Computed values

transition-state theory on optB88-vdW//r2SCAN+rVV10 gives the reaction Ru(chd)(CO)3 → Ru(CO)3* + chd* (Ru(chd)(CO)3 = tricarbonyl(1,3-cyclohexadiene)ruthenium) on clean (110) surface of molybdenum (lateral cell area 1.12 nm², under 10 Pa of gas) (remark: r2SCAN+rVV10 missed its lab check on sticking probabilities; from a constrained structure, not a true saddle; with estimated vibrations) an Arrhenius parameter Ea for the rate constant from the adsorbed state at 250 °C of 0.95 eV, a common logarithm of the forward reaction rate coefficient (per second, from the adsorbed state) at 250 °C of 4.0, a log10 of the back-reaction rate constant in s⁻¹ at 250 °C of -0.4 and a log10 of the probability of reaction per gas-surface collision at 250 °C of 0.0.

r2SCAN on HSE06 geometries predicts that a substitutional tungsten impurity at the indium site complexed with a missing indium atom (W_In–v_In) in IGZO [P2/m] (Ga and Zn ordered in rows, charge +1, spin 1/2, on the In site with 6 O at a mean 2.19 Å and the In site with 6 O at a mean 2.19 Å, about C1 symmetry, nucleus: In with 6 O at 2.14 to 2.22 Å, 5.06 Å from the atom with the most spin) (remark: the sign means little, as η is near 1) has a ¹¹⁵In nuclear quadrupole coupling constant of 148 MHz.

rev-vdW-DF2 predicts that pseudomorphic copper on gold (110) (remark: the same calculation in r2SCAN+rVV10 missed its lab check on wetting; a form with a torn or sheared substrate is lower) has a differential formation energy per atom of monolayer 1, unstrained bulk metal reference (wetting if negative) of 0.11 eV, a change in surface free energy from the first ML at 0 K, with the metal chemical potential set to the bulk metal of 0.14 J/m^2, a monolayer binding energy per adatom, relative to atoms in vacuum, for the first ML (> 0 if bound) of 3.49 eV and an overlayer-to-subsurface energy difference per atom, E_sub − E_surf, for the first ML capped by one substrate layer of -0.02 eV.

rev-vdW-DF2//r2SCAN+rVV10 predicts that the etch step (*O)SiF3 + H2(g) → *OH + SiHF3(g) (H2 breaking the last Si-O back bond; once the site has reacted with 2 HF) on amorphous SiO2 with 4.1 OH per nm² (at the Si that starts bonded to F at 1.56, F at 1.57, F at 1.57 and O at 1.60 Å, whose 1.60 Å bond breaks, 1.45 nm² cell) (remark: not checked against measurements; one patch of a glass that a learned potential made; one site of one small amorphous model; the surface is metastable, as it has a lower form) has a reactant adsorption energy (negative if bound) of -0.08 eV, an E_rxn (non-interacting products minus non-interacting reactants) of 1.18 eV, a reaction energy from separated reactants to separated products at the most favorable site found of 0.98 eV and a reaction energy from separated reactants to adsorbed products of 0.79 eV.

r2SCAN+rVV10//rev-vdW-DF2 gives Rh(MeCp)(chd) adsorbed on Rh(211) (chd: 1,3-cyclohexadiene) (remark: the same calculation in rev-vdW-DF2 missed its lab check; the slab's lower magnetic state isn't used) an adsorption energy (negative values indicate binding) of -3.70 eV and a formation energy relative to Rh(s), CH4(g) and H2(g) of 10.98 eV.

optB88-vdW//rev-vdW-DF2 gives Ru(CH3)Cp(CO)2 adsorbed on Ru(0001) (remark: the same calculation in rev-vdW-DF2 missed its lab check on binding energies) a G_ads (harmonic), 10 Pa, 200 °C of -1.19 eV, a G_ads (harmonic), 10 Pa, 300 °C of -0.88 eV and a G_ads (harmonic), 10 Pa, 400 °C of -0.57 eV.

transition-state theory on r2SCAN+rVV10 predicts that (diethylamino)trimethylsilane adsorbed on amorphous Si3N4 with 4.3 NH2 and 4.3 NH per nm² (1.16 nm² cell, gas at 10 Pa) (remark: not checked against measurements; one patch of a glass that a learned potential made; the slab has a lower form) has a log10 of the fractional coverage of physisorbed or chemisorbed intact molecules in equilibrium with the gas at 250 °C, not counting reactions of -7.1.

transition-state theory on r2SCAN+rVV10 predicts that the reaction Si-Si + H2O → Si-OH + H-Si of one molecule with one Si-Si bond in a-SiC:H with 42 at.% H (modeled as Si40C44H60) (at a single typical bond 2.4 Å long, where the attacked atom has 1 Si–H, 1 Si–C and 2 Si–Si bonds and the leaving atom has 3 Si–C and 1 Si–Si, its back-bonds at 89°, 111° and 119° to the reacting bond) (remark: not checked against measurements; the glass is a bond-switching model; may be several orders of magnitude too high; no tunnelling or back reaction) has a common logarithm of the rate constant in s⁻¹ at T = 25 °C, given a molecule neighboring the bond of -41.8 and a log10 of the reaction rate per bond in s⁻¹ at 25 °C, in equilibrium with the gas at 1 bar of -41.8.

r²SCAN predicts that the 99 O atoms in amorphous In-Ga-Zn-O (In:Ga:Zn = 1:2:1) (pristine, quenched model 1) (remark: not checked against measurements; a learned potential made the glass) has an average initial-state O 1s binding energy shift of the 4 atoms bonded to 2 In and 2 Ga, relative to the average over all O atoms of 0.24 eV, a mean initial-state O 1s BE of the 3 atoms with a first shell of 2 In, 1 Ga and 1 Zn minus that of all O atoms of 0.02 eV, an average initial-state O 1s binding energy shift of the 14 atoms bonded to 1 In and 2 Ga, relative to the average over all O atoms of 0.15 eV, a mean initial-state O 1s BE of the 9 atoms with a first shell of 1 In, 2 Ga and 1 Zn minus that of all O atoms of 0.11 eV, an average initial-state O 1s binding energy shift of the 3 atoms bonded to 1 In and 3 Ga, relative to the average over all O atoms of 0.08 eV and a mean initial-state O 1s BE of the 10 atoms with a first shell of 1 In, 1 Ga and 1 Zn minus that of all O atoms of -0.32 eV.

r²SCAN predicts that Ir_Zr substitutional defect in amorphous Ni50Zr50 (site-averaged) (remark: this method missed its lab check; a learned potential made the glass; some hops differ from the host atom's; only 1 site gave a value; sites were chosen for an easy hop of the host's atom) has an activation energy offset from zirconium self-diffusion by vacancy hopping (migration energy difference minus vacancy binding energy) of 0.87 eV.

r2SCAN+rVV10//rev-vdW-DF2 predicts that the reaction Al(Me-amd)* → Al* + Me-amd* on Al-terminated RuAl(100) (Me-amd: N,N'-dimethylacetamidinate) (remark: the same calculation in rev-vdW-DF2 missed its lab check) has a forward barrier Ea,fwd, referenced to the adsorbed reactant of 0.13 eV.

rev-vdW-DF2 gives the band of the Mo-Cl stretch of Cl bonded to Mo (one mode per cell) at the reacting site after the step MoO2Cl2 → MoO2Cl* + Cl* on bare monoclinic HfO2(-111) (1.3 nm² cell) (remark: the product may have lower forms) a ⟨d⟩ of the stretching bonds of 2.257 Å.

r2SCAN+rVV10 predicts that the etch step (*Si)SiCl3 + *Si-Cl → *Si-*Si + SiCl4(g), where the two that stay were already bonded before the step (SiCl4 leaving, with a neighbour's Cl; once the site has reacted with 2 HCl) on Si(111), with one Cl on each top Si atom (1.15 nm² cell) (remark: this method missed its lab check on barriers; includes the strain of a crowded layer) has an activation energy barrier of 0.43 eV and a reverse activation barrier relative to the adsorbed products of 0.97 eV.

r²SCAN gives a Ga atom (bonded to 4 O at 1.81 to 1.87 Å) in amorphous In-Ga-Zn-O (In:Ga:Zn = 5:1:6) (pristine, quenched model 1) (remark: such values missed their lab check; a learned potential made the glass; the sign means little, as η is near 1) a C_Q(⁷¹Ga) of -12.3 MHz and an EFG asymmetry parameter η of 0.91.

r2SCAN+rVV10 predicts that GaMe3 adsorbed on bare bixbyite In2O3(111) (coverage 0.56 per nm², intact) (remark: at best metastable, as a reacted form is lower in r2SCAN+rVV10) has an adsorbate net charge from Bader analysis of -0.02 e and a vacuum-level change caused by the adsorbate of -0.02 eV.

LAK on r2SCAN geometries predicts that tellurium-doped P6₃mc GaN with 1.39% substitution on the nitrogen sublattice (6.1×10²⁰ dopant atoms/cm³) (periodically doped with neutral impurities, r2SCAN cell parameters from before doping, excluding SOC) (remark: not checked against measurements) has a relative band velocity at EF (doped/undoped, with the dopant-array band-folding correction) of 0.99, a band-unfolding weight on the Fermi surface of 94 %, a fraction of the band's weight on tellurium at the Fermi surface of 0.5 % and a contribution of the replaced host atom to the band at the Fermi surface before doping of 0.9 %.

HSE06-D3(BJ)//r2SCAN+rVV10 gives the reaction AlMe3 → AlMe2* + Me* (AlMe3 = trimethylaluminium) at a full inhibitor layer of bis(dimethylamino)dimethylsilane (bound by SiMe2(NMe2)2 + H* → SiC4H12N* + C2H7N; 1.8 per nm²), less one molecule per cell, on amorphous Al2O3 with 7.2 OH per 100 Å² of surface (surface cell area 1.11 nm²) (remark: not checked against measurements; one patch of a glass that a learned potential made; the slab has a lower form) an apparent activation energy relative to the separated reactants of -1.52 eV, an activation barrier from the adsorbed state of 0.33 eV, a ΔETS, inhibited minus uninhibited surface, each at its best site of -0.20 eV and an adsorbed-product state energy with respect to the isolated reactants of -1.95 eV.

RPBE//r2SCAN+rVV10 gives the etch step *ReCl2 + *Cl → ReCl3(g) (the Re is an adatom, and takes Cl from the terrace) on (0001) surface of rhenium carrying 1.0 Cl per nm² on the terrace (1.05 nm² supercell) (remark: not checked against measurements; a higher saddle may lie on the way; the open-shell product is less sure) an overall activation barrier including product desorption (maximum energy increase from any state to a subsequent one) of 4.47 eV.

scalar-relativistic CCSD(T) gives a neutral C atom interacting with a neutral F atom in vacuum (head-on approach along the lowest potential curve found, at the stated c.m. energy) (remark: not checked against measurements) a distance of closest approach at 1 eV of 0.935 Å, a distance of closest approach at 3 eV of 0.904 Å, a distance of closest approach at 10 eV of 0.830 Å, a distance of closest approach at 30 eV of 0.716 Å, a distance of closest approach at 100 eV of 0.558 Å and a distance of closest approach at 300 eV of 0.4011 Å.

scalar-relativistic PBE0 predicts that a neutral S atom interacting with a neutral I atom in vacuum (lowest-energy state found, with respect to the isolated atoms) (remark: not checked against measurements) has an interaction energy at a separation of 2 Å of -1.342 eV and an interaction energy at a separation of 2.2 Å of -2.419 eV.

r2SCAN+rVV10 predicts that gallium- and vanadium-doped TiO2 anatase (1 Ga and 1 V in place of titanium in 8 formula units) (lowest-energy config. found, stress = 0, SG P-42m, ideal anatase axes, a ≤ b) (remark: this method missed its lab check) has an a-axis soft-mode frequency of 117 cm⁻¹, a soft-mode wavenumber along b of 117 cm⁻¹, a soft TO mode frequency for E ∥ c of 317 cm⁻¹, a relative contribution of the soft mode to the lattice dielectric constant along a of 0.21, a proportion of the ionic dielectric response along b arising from the soft phonon of 0.21 and a c-axis soft-mode contribution normalized to the c-axis ionic dielectric constant of 0.27.

HSE predicts that interstitial helium (He_i) in 4H-silicon carbide [P6_3mc] (in the most stable geometry along its diffusion pathway) (remark: a rival form or path lies close; not checked against measurements) has a relaxation volume ΔV_rel of the 0 charge state of 3.4 Å^3.

GGA-PBEsol predicts that RhSe2 [Pnma] (r2SCAN structure, axes b < c < a) (remark: it has a gap, or nearly one, in some functional, so may be no metal) has a vF (Fermi-surface average) of 2.23 ×10⁵ m/s.

r2SCAN ΔSCF on r2SCAN+rVV10 geometries predicts that a C atom (bonded to 2 H and 2 C; one of 2 alike) of intact adsorbed 3-hexyne on bare, unpassivated (100) TiN (adsorbed at an areal density of 0.86/nm²) (remark: not checked against measurements; a bond of the surface opens; the hole is probably overscreened in this small cell) has a core-level C 1s binding-energy shift (relative to C bonded to 2 H and 2 C in gaseous hexyne, after adding the adsorbate-free surface's work function) of -2.89 eV and a final-state (screening) part of the C 1s shift (relative to C bonded to 2 H and 2 C in gaseous hexyne, after adding the adsorbate-free surface's work function) of -2.07 eV.